r²SCAN + SOC run on B19 MoRh, DFT-r2SCAN optimised structure, b0 < a0 < c0 (remark: the lattice has imaginary phonons at 295 K in one or more functionals) finished: Sharvin conductance per unit area through the (001) plane = 0.959 ×10¹⁵ S/m², Sharvin conductance per unit area through the (100) plane = 1.03 ×10¹⁵ S/m², Sharvin conductance per unit area through the (010) plane = 1.27 ×10¹⁵ S/m², Sharvin conductance per unit area through the (110) plane = 1.27 ×10¹⁵ S/m², Sharvin conductance per unit area through the (101) plane = 1.07 ×10¹⁵ S/m², Sharvin conductance per unit area through the (011) plane = 1.23 ×10¹⁵ S/m²
LAK on r²SCAN geometries run on a-InGaZnO4 at a low density of 4.75 g/cm³, O atom (bonded to 2 Ga and 1 Zn; 3.04 Å from the defect) at an O vacancy (charge 0; the missing O was bonded to 1 In, 1 Ga and 1 Zn; nearest metals Ga at 1.5 Å, In at 1.9 Å, Zn at 2.2 Å, Ga at 3.3 Å and Ga at 3.4 Å) (remark: such values missed their lab check; a learned potential made the glass) finished: oxygen-17 quadrupolar coupling C_Q = 5.02 MHz
harmonic transition-state theory on RPBE//rev-vdW-DF2 run on elementary step Al(C2H5)F2* → Al(C2H5)F* + F* at the Al/Co-terminated (110) surface of CoAl finished: log10 of the forward rate constant in s⁻¹ at 200 °C = 6.3, log10 of the forward rate constant in s⁻¹ at 300 °C = 7.5, log10 of the forward rate constant in s⁻¹ at 400 °C = 8.3, log10 of the reverse rate constant in s⁻¹ at 300 °C, per site at unit coverages = 11.9, log10 γ at 300 °C, γ = reaction probability per gas-surface collision = -2.9
r²SCAN on r²SCAN+rVV10 geometries run on P on the N site at the 180° domain boundary on the (11-20) plane in wurtzite AlN, armchair IDB with a defect of charge 0 per 107 Å² of wall, coherent flat-wall migration (remark: not checked against measurements) finished: energy barrier for the DW to step through the point defect, easy direction of motion = 1.850 eV, domain-wall step barrier through the defect, harder direction = 1.850 eV, largest overall uphill energy for the domain wall to get past the defect, easier of the two directions = 2.248 eV, overall barrier to wall passage through the defect, higher-barrier direction = 2.248 eV, pristine-wall migration barrier for the same area of wall = 2.048 eV
r2SCAN run on antipolar orthorhombic (Pbca) Hf0.5Zr0.5O2 doped with 6.25 cat.% Y, charge-compensated by oxygen vacancies on 1.56% of the O sites, in-plane cell vectors of the polar phase's (111) plane scaled by +2% biaxial strain, own orientation of lowest energy, one special quasi-random Hf15Zr15Y2O63 cell (remark: not checked against measurements) finished: pseudocubic short-axis length = 5.094 Å, intermediate pseudocubic lattice parameter = 5.148 Å, longest pseudocubic lattice constant = 5.300 Å
r²SCAN-D4//ωB97X-D3(BJ) run on gas-phase dissociation TiCl3(OtBu) → TiCl3 + OtBu (remark: not checked against measurements) finished: bond strength (BDE, 0 K) = 4.36 eV
r2SCAN run on α-quartz SiO2 (P3221), Si-site Re, lowest-energy configuration for each charge state (remark: not checked against measurements) finished: (+2/+1) defect level above the top of the valence band = 0.93 eV, pressure coefficient of the energy separation from the VBM up to the (+2/+1) level = 38 meV/GPa, linear pressure coefficient of E_CBM − ε(+2/+1) = 56 meV/GPa
r²SCAN+rVV10 run on erbium-doped AlN, hexagonal BN-like polymorph with planarity enforced, 8.33% cation-site doping, stress-free, Al44Er4N48 SQS supercell, one configuration (remark: not checked against measurements) finished: energy relative to the wurtzite phase = 213.8 meV per formula unit